crystal & symmetry & system & theory & result \\
\hline
Li2PbThCl8 & P-1 & - & r2SCAN+rVV10 & electron density-of-states effective mass 6.9 m_0; 300 K effective density of conduction-band states N$_C$ 4.5e+20 cm^-3; energy difference between the first and second conduction bands 0.01 eV; hole effective mass m$_p$* 3.5 m_0; density of states effective mass of holes 5.3 m_0; effective density of states at the valence band edge at 300 K 3.1e+20 cm^-3 \\
Ba3GeAs & P21/m & - & HSE06 hybrid DFT & computed band gap 0.0 eV \\
Rb2Mo2O7 & Ama2 & - & r2SCAN meta-GGA & electron density-of-states effective mass 15 m_0; 300 K effective density of conduction-band states N$_C$ 1.4e+21 cm^-3; energy difference between the first and second conduction bands 0.00 eV; hole effective mass m$_p$* 13 m_0; density of states effective mass of holes 9.5 m_0; effective density of states at the valence band edge at 300 K 7.3e+20 cm^-3 \\
Sr3HfTi2O9 & P-3m1 & - & HSE06 hybrid DFT & computed band gap 3.8 eV \\
Sr2NF & R-3m & - & r2SCAN shifted to the HSE06 gap & computed onset–gap separation (E$_{onset}$ − E$_{gap}$) 0.13 eV; direct absorption edge (α = 10 μm⁻¹) 3.06 eV; direct absorption coefficient at 589 nm 0.00 per μm; ideal solar cell efficiency for a 0.5 μm thick absorber with direct absorption only 7.9 % \\
orthorhombic Ba$_5$PtAg$_2$O & No. 36 & - & r2SCAN meta-GGA & V$_{zz}$(O) -1.20 ×10²¹ V/m²; O quadrupolar asymmetry parameter η$_Q$ 0.21; O quadrupolar coupling constant C$_Q$ (absolute value) 0.741 MHz; highest NQR transition frequency for O 0.220 MHz \\
monoclinic Ta$_{11}$Al$_4$ & No. 10 & - & r2SCAN meta-GGA & density of states at the Fermi energy 0.64 per eV per atom \\
tetragonal Cs$_2$SeI$_2$Br$_4$ & No. 139 & - & r2SCAN meta-GGA & r2SCAN gap without SOC 0.63 eV \\
Sc3RhIn3Sn2 & P-62m & - & r2SCAN meta-GGA & V$_{zz}$(Sc) -1.10 ×10²¹ V/m²; Sc quadrupolar asymmetry parameter η$_Q$ 0.43; Sc quadrupolar coupling constant C$_Q$ (absolute value) 5.83 MHz; highest NQR transition frequency for Sc 1.23 MHz; V$_{zz}$(Rh) 2.61 ×10²¹ V/m²; Rh quadrupolar asymmetry parameter η$_Q$ 0.00 \\
Tl4Mg3Cl10 & I4/mmm & - & r2SCAN+rVV10 & Bader partial charge averaged over Tl sites 0.79 e; Bader partial charge averaged over Mg sites 1.74 e; Bader partial charge averaged over Cl sites -0.84 e \\
tetragonal SrPdAgSi$_2$ & No. 119 & - & r2SCAN meta-GGA & Sr-4d N(E$_F$) per eV per Sr atom 0.40; Pd-4d N(E$_F$) per eV per Pd atom 0.32; Ag-4d N(E$_F$) per eV per Ag atom 0.092; Si-3p N(E$_F$) per eV per Si atom 0.45 \\
tetragonal LaIrSiH & No. 129 & 193Ir Mössbauer spectroscopy & r2SCAN meta-GGA & isomer shift (IS) at the Ir site relative to Ir metal -0.01 mm/s \\
YMgIr & Pnma & - & r2SCAN meta-GGA & reflectivity at 450 nm 53 %; reflectivity at 550 nm 55 %; reflectivity at 633 nm 56 %; reflectivity at 650 nm 56 % \\
TiV15O24 & P1 & - & r2SCAN+U & Bader partial charge averaged over Ti sites 2.33 e; Bader partial charge averaged over V sites 1.92 e; Bader partial charge averaged over O sites -1.30 e \\
hexagonal LaAg$_2$ & No. 191 & - & r2SCAN meta-GGA & avg. Bader vol. (La) 23.7 Å³; avg. Bader vol. (Ag) 25.3 Å³ \\
trigonal BaCrSbO$_6$ & No. 149 & 121Sb Mössbauer spectroscopy & r2SCAN meta-GGA & Sb isomer shift relative to InSb 7.42 mm/s; electric quadrupole interaction parameter eQV_zz for antimony -0.74 mm/s; V$_{zz}$(Sb) 1.69 ×10²¹ V/m²; Sb quadrupolar asymmetry parameter η$_Q$ 0.06 \\
orthorhombic CoICl & No. 33 & - & r2SCAN+U+rVV10 shifted to the HSE06 gap & refractive index at 589 nm for light polarized along a 1.99; n (E ∥ b, λ = 589 nm) 2.03; refractive index n in the crystallographic c direction at λ = 589 nm 2.09 \\
Rb2K2RuO4 & C2/m & - & r2SCAN shifted to the HSE06 gap & computed onset–gap separation (E$_{onset}$ − E$_{gap}$) 0.03 eV; direct absorption edge (α = 10 μm⁻¹) 2.87 eV; direct absorption coefficient at 589 nm 0.00 per μm; ideal solar cell efficiency for a 0.5 μm thick absorber with direct absorption only 6.5 % \\
triclinic C$_{12}$H$_{13}$N$_2$O$_8$V & No. 2 & - & r2SCAN+rVV10 & V$_{zz}$(V) 6.10 ×10²¹ V/m²; V quadrupolar asymmetry parameter η$_Q$ 0.18; V quadrupolar coupling constant C$_Q$ (absolute value) 7.67 MHz; highest NQR transition frequency for V 1.64 MHz \\
Ca2LaPt & Cmcm & - & r2SCAN meta-GGA & avg. Bader vol. (Ca) 18.8 Å³; avg. Bader vol. (La) 46.1 Å³; avg. Bader vol. (Pt) 44.9 Å³ \\
monoclinic NaMnSi$_2$O$_6$ & No. 15 & - & r2SCAN+U & Mn quadrupolar coupling constant C$_Q$ (absolute value) 35.7 MHz; highest NQR transition frequency for Mn 10.7 MHz; V$_{zz}$(Si) -3.06 ×10²¹ V/m²; Si quadrupolar asymmetry parameter η$_Q$ 0.28 \\
orthorhombic AgGa$_4$ & No. 74 & - & r2SCAN meta-GGA & interband contribution to ε$_2$ at 3 eV 9.8; interband contribution to ε$_2$ at 5 eV 2.6 \\
tetragonal Sc$_5$Al$_3$ & No. 123 & - & r2SCAN meta-GGA & elastic shear modulus 47.7 GPa; Young's modulus 118 GPa; Poisson's ratio σ 0.23; mass density 3.06 g cm⁻³; bulk modulus under hydrostatic loading 73.4 GPa; A$_U$ 2.0 \\
tetragonal TmTi$_2$Ga$_4$ & No. 139 & - & r2SCAN meta-GGA & Tm-5d N(E$_F$) per eV per Tm atom 0.43; Ti-3d N(E$_F$) per eV per Ti atom 1.06; Ga-4s N(E$_F$) per eV per Ga atom 0.017; Ga-4p N(E$_F$) per eV per Ga atom 0.19 \\